Compound	System	Method	Remark	Result
dissociative electron ionisation of an isolated SbFBr molecule into SbBr⁺, atomic fluorine and 2 outgoing electrons	-	ωB97M-V//ωB97X-D3(BJ)	not checked against measurements	thermochemical threshold at 0 K 12.53 eV
gas-phase abstraction Nb((CH3)3CN)(N(CH3)2)3 + H → Nb(CH3C(CH2)(CH3)N)(N(CH3)2)3 + H2	-	ωB97X-D3(BJ)	-	entropy of the doublet transition state relative to the separated reactants at 298 K and 1 bar -81.4 J/(mol K); ΔZPE‡ (doublet, relative to separated reactants) -6.8 kJ/mol
gaseous SiMe2	name: dimethylsilicon	B2GP-PLYP-D3(BJ)//ωB97X-D3(BJ)	-	EA_ad 0.41 eV
TiBr4 + Al(C2H5)3 → Ti(C2H5)Br3 + Al(C2H5)2Br (gas-phase ligand exchange)	-	r2SCAN-D4//ωB97X-D3(BJ)	not checked against measurements	TS enthalpy at 298 K relative to separated reactants (singlet pathway, step 2 of 2) -7.1 kJ/mol
the gas-phase ligand exchange BBr3 + AlH3 → BHBr2 + AlH2Br	-	ωB97M-V//ωB97X-D3(BJ)	not checked against measurements	ΔH_r(T = 298 K) -99.7 kJ/mol; Gibbs free energy change for the reaction at 100 °C and 1 bar -108.8 kJ/mol; Gibbs free energy change for the reaction at 200 °C and 1 bar -111.2 kJ/mol; Gibbs free energy change for the reaction at 300 °C and 1 bar -113.6 kJ/mol; Gibbs free energy change for the reaction at 400 °C and 1 bar -115.9 kJ/mol
surface dissociation step CCN* + * → C2* + N* on Co/Si-terminated CoSi(100)	-	rev-vdW-DF2	-	transition-state C–N bond length for the bond being broken 2.00 angstrom; magnitude of the imaginary vibrational wavenumber at the saddle point, slab kept rigid 381 cm^-1; net Bader charge of the adsorbate at the transition state -2.90 e; zero-point vibrational energy correction to the forward reaction barrier -0.06 eV
amorphous Ga-Zn oxide (Ga:Zn = 1:1)	Zn atom (neighbours O at 1.90, 1.93 and 1.94 Å; nearest metal Ga at 2.82 Å; 2.62 Å from the defect) at an O vacancy (charge +1; the missing O was bonded to 2 Ga and 1 Zn; nearest metals Ga at 1.8 Å, Ga at 1.9 Å, Zn at 2.6 Å, Ga at 3.5 Å and Ga at 3.8 Å)	HSE06 on r2SCAN geometries	not checked against measurements; a learned potential made the glass; the isotropic part lacks core polarization; this form is never the stable one in HSE06	contact hyperfine coupling to the Zn-67 nucleus -2.1 MHz; principal ⁶⁷Zn HFCC (smallest in magnitude) -1.3 MHz; principal ⁶⁷Zn hyperfine coupling constant of intermediate magnitude -2.4 MHz; ⁶⁷Zn hyperfine principal value (largest in magnitude) -2.7 MHz
electron-impact fragmentation of AsOI2 gas into the cation AsI2⁺ and the atomic anion O⁻	-	PBE0-D3(BJ)//ωB97X-D3(BJ)	not checked against measurements	thermochemical threshold at 0 K 10.07 eV
gas-phase reaction Zr(OtBu)4 + NH3 → Zr(NH2)(OtBu)3 + tBuOH	-	ωB97M(2)//PBE0-D3(BJ)	not checked against measurements	298 K reaction enthalpy 86.3 kJ/mol
Ru_1 on Rh(111)	-	r2SCAN+rVV10	this method missed its lab check on metal adatoms; functionals disagree on its spin; the slab's magnetism may be an artefact	adsorption energy referenced to the isolated gas-phase atom (negative if bound) -4.591 eV
an As dangling bond (backed by one As, one Ga and one In) with added H near the interface of Al2O3 on As-terminated In0.5Ga0.5As(001)	0.9 Å into the In0.5Ga0.5As from interface 1, the upper As-terminated (001) face of In0.5Ga0.5As against Al2O3	HSE06	one site in one model; a lower structure may be missing; the defect moves or rebonds away from this site; not checked against measurements	hydrogen binding energy (positive when bound, relative to the free atom) for a charge-conserving reaction at q = -1 1.80 eV
OH⁻-induced cleavage in water of the Ge–Si bond in a Ge(OSiH3)(SiH3)2-SiH3 cluster representing SiGe below its native oxide layer	3 further explicit waters, etchant at 1 mol/L, associative path	ωB97M-V/SMD//B3LYP-D4	this method missed its lab check; in ωB97M-V/SMD it lies below a neighboring minimum, so is no barrier from that side	ΔG‡(TS1) vs. separated reactants (Ge–O formation + H transfer, 25 °C) 27.4 kJ/mol
fluorine interstitial in melt-quenched amorphous InGaZnO4 (270 K/ps)	at a site where it rests at charge -1 as a fluoride ion, with F bonded to Zn at 2.09 Å, In at 2.17 Å, In at 2.23 Å, Fermi level at the conduction band minimum, against ½F2	r2SCAN	a learned potential made the glass; not checked against measurements; one site in one model; includes a lasting rearrangement of the glass	E_f (q = -1) -3.57 eV
amorphous In2O3 (a-In2O3)	In atom (bonded to 6 O at 2.11 to 2.31 Å) (the highest in coupling of 3 such), defect-free, quenched sample 3	HSE06 on r2SCAN geometries	such values missed their lab check, which had only other elements; a learned potential made the glass	QCC C_Q for In-115 213 MHz
C2/m β-Ga2O3 as a free-standing (100) film of 6 cation layers	indexed on a 12.2 × 3.0 × 5.8 Å cell, 2×1 cell, with 1 × (O replaced by 2 F) on each face per 35 Å² cell	r2SCAN+rVV10	not checked against measurements; the k-mesh can miss a band edge	ionisation potential averaged over the two faces 9.42 eV; χ (mean of both faces) 6.50 eV; calculated bandgap (counting any surface states) 2.92 eV
neutral P atom interacting with a neutral Hf atom in vacuum	lowest electronic state found	scalar-relativistic r2SCAN	-	HOMO eigenvalue at an interatomic distance of 0.25 Å -4.07 eV; HOMO eigenvalue at an interatomic distance of 0.3 Å -4.49 eV; HOMO eigenvalue at an interatomic distance of 0.35 Å -5.02 eV; HOMO eigenvalue at an interatomic distance of 0.4 Å -4.56 eV; HOMO eigenvalue at an interatomic distance of 0.45 Å -4.46 eV; HOMO eigenvalue at an interatomic distance of 0.5 Å -4.35 eV
gas-phase dissociative ionization e⁻ + WF5(OSiMe3) → WF4(OSiMe3)⁺ + F + 2 e⁻	-	B2GP-PLYP-D3(BJ)//ωB97X-D3(BJ)	not checked against measurements	thermochemical threshold at 0 K 12.28 eV
rutile TiO2	(001) film clamped to the lattice of IrO2, space group P42/mnm, the ideal rutile cell's axes a ≤ b	LDA	not checked against measurements	lattice parameter along the a axis 4.440 angstrom; b 4.440 angstrom; unit-cell dimension c 2.972 angstrom; formula unit volume V_fu 29.29 Å³
[Ru(H2O)6]³⁺(aq) + NO3⁻(aq) ⇌ [Ru(NO3)(H2O)5]²⁺(aq) + H2O	ligand, in any protonation state: nitrate	ωB97M-V/SMD//B3LYP-D4 with no outer waters	this method missed its lab check; the method's mean absolute error on like measurements is 8.1 log units	log10 K_assoc at T = 25 °C 6.3; standard Gibbs free energy change for the reaction at 25 °C -36.0 kJ/mol
bare Cu(111)	reaction Hf(NO3)4 → HfN4O12* (with its ring open) at a full inhibitor layer of butanethiol (bound by BuSH → C4H9S* + ½ H2; 6.1 per nm²), less one molecule per cell,, 1.48 nm² cell, gas at 10 Pa	transition-state theory on r2SCAN+rVV10	not checked against measurements; from a constrained structure, not a true saddle; the adsorbed precursor is ionized, so this holds only at about one per cell; the inhibitors move aside, over an unknown barrier; the top may be a constrained point on the way into the layer; with estimated vibrations	Arrhenius E_a of the reaction from the adsorbed state at 250 °C 1.67 eV; log10 of the pre-exponential factor for the reaction from the adsorbed state in s⁻¹ at 250 °C 13.4; log10 of the first-order rate constant for reaction of the adsorbed species, in s⁻¹, at 250 °C -2.7
amorphous 2:1:3 indium-gallium-zinc oxide	O atom (bonded to 2 Ga and 1 Zn at 1.82 to 1.98 Å), defect-free, quenched sample 2	r2SCAN	such values missed their lab check; a learned potential made the glass	oxygen-17 quadrupolar coupling C_Q 4.40 MHz; EFG asymmetry parameter η 0.37
amorphous In-Ga-Zn oxide (In:Ga:Zn = 2:3:1)	O atom (neighbours Ga at 1.84 Å (which has 3 O), Ga at 1.88 Å (4 O), In at 2.48 Å (6 O); 3.01 Å from the defect) at an O vacancy (charge +1; the missing O was bonded to 1 In and 2 Ga; nearest metals Ga at 1.8 Å, In at 2.3 Å, Ga at 2.6 Å, Ga at 3.4 Å and Ga at 3.8 Å)	HSE06 on r2SCAN geometries	not checked against measurements; a learned potential made the glass; this form is never the stable one in HSE06	isotropic ¹⁷O hyperfine constant a_iso -45.3 MHz; principal ¹⁷O hyperfine coupling constant of smallest magnitude -31.8 MHz; oxygen-17 principal hyperfine parameter A of intermediate magnitude -32.5 MHz; largest-magnitude ¹⁷O A-tensor principal component -71.5 MHz
ZrO2 in the polar orthorhombic Pca2_1 structure with La replacing 6.25% and Ge replacing 3.12% of the cations, charge-balanced by vacancies on 1.56% of the O sites	stress-free, one quasi-random Zr29La2GeO63 cell	r2SCAN+rVV10	not checked against measurements	calculated bandgap (counting any defect levels) 4.19 eV
Si substituting for Co at the coincidence interface of Si-terminated CoSi2(111) with Ru(0001)	most stable site, one antisite atom per 0.86 nm², matched at 7:13 surface cells, rotated by 5.2°, Ru strained by 2% and 2%	r2SCAN	an idealized interface, with no sites tried inside the Ru	distance from the Si antisite atom to the nearest Ru atom 2.57 angstrom; minimum Si-Si interatomic distance measured from the antisite atom 2.60 angstrom; Bader charge of the antisite Si atom 0.12 e; volume of the Voronoi polyhedron around the Si antisite atom 14.7 Å³
dried amorphous SiO2, with strained, exposed Si and 1.4 free OH per nm²	band of the umbrella of CH3 bonded to Si (3 modes per cell) at the reacting site after the step O-H* + SiMe3(NMe2) → O-SiMe3* + HNMe2, 1.5 nm² cell	r2SCAN+rVV10	such values missed their lab check in r2SCAN+rVV10; one small patch, and a learned potential made the glass; the product may have lower forms	mean harmonic wavenumber weighted by IR intensity 1268 cm^-1; vibrational wavenumber in the harmonic approximation with hydrogen exchanged for deuterium 1008 cm^-1
an extra Bi atom in hydrogenated amorphous silicon carbonitride (SiCN:H) with 39% H	charge +1, Fermi level at mid-gap, mean over cells' lowest sites	DD-PBE0 on r2SCAN geometries	not checked against measurements; the glass is a bond-switching model; the glass settled further in some cells	insertion energy relative to an isolated Bi atom 0.31 eV
pristine (-111) facet of m-ZrO2	surface Zr atom (bonded to 6 O, and to Cl of the adsorbate; 1.4 Å below the adsorbate-free surface's top heavy atom; one of 4 alike) beside intact adsorbed HfCl4, coverage 0.75 per nm²	r2SCAN ΔSCF on r2SCAN+rVV10 geometries	its lab check passed, but had no case like this; partly dissociated, with a bond stretched by over 18%; its calibration, in a metal, may not carry over; less sure for a transition metal in a compound	binding energy E_b of the zirconium 3d5/2 level with respect to the vacuum level of the surface without adsorbates (calibrated to one measured line) 186.73 eV
nitrogen incorporated in place of oxygen in an amorphous In-Zn-O network (In-to-Zn ratio of 5 to 1)	at an O site originally bonded to In at 2.04 Å, In at 2.07 Å, In at 2.11 Å, Fermi level at the conduction band minimum, against ½N2 and ½O2	r2SCAN	a learned potential made the glass; not checked against measurements, and a related check on crystals missed; a single hole may be bound too weakly; one site in one model	E_f (q = 0) 4.67 eV
bare (0001) face of ruthenium	H2O adsorbed on a full inhibitor layer of acetylacetone (enol) (bound by Hacac → C5H7O2* + ½ H2; 2.5 per nm²), 1.57 nm² cell	rev-vdW-DF2//r2SCAN+rVV10	r2SCAN+rVV10 missed its lab check on layers' densities and losses	adsorption energy of the intact molecule, negative when bound -0.45 eV
uncovered Pt(111) substrate	one impact of a neutral 6.8 eV Xe atom, incident at 30° from the normal, on a line that passes 0.53 Å from Pt at the top and 0.58 Å from Pt 2.3 Å below the top, slab at 0 K, depths below the host's highest atom, negative above it	r2SCAN molecular dynamics	one trajectory, not a mean	kinetic energy (KE) of the bombarding particle after 130.2 fs 1.09 eV; kinetic energy (KE) of the bombarding particle after 172.2 fs 1.79 eV; kinetic energy (KE) of the bombarding particle after 208.2 fs 1.94 eV; kinetic energy (KE) of the bombarding particle after 244.2 fs 1.93 eV; kinetic energy (KE) of the bombarding particle after 280.2 fs 1.88 eV
clean α-Al2O3(0001) slab	Al atom (bonded to 2 C and Cl, and to 3 O of the surface) of intact adsorbed AlMe2Cl, coverage 0.73 per nm²	r2SCAN ΔSCF on r2SCAN+rVV10 geometries	its lab check passed, but had no case like this	aluminum 2p3/2 core-electron binding energy shift (ΔCEBE) from the same level in the substrate 1.38 eV; initial-state contribution to the substrate-referenced aluminum 2p3/2 binding-energy shift 1.47 eV; Al 2p3/2 final-state shift vs. the substrate line -0.09 eV
gas-phase reaction InCl2(NEt2) → InHCl2 + EtN=CHMe	-	ωB97M-V//PBE0-D3(BJ) in PySCF	not checked against measurements	298 K reaction enthalpy 73.2 kJ/mol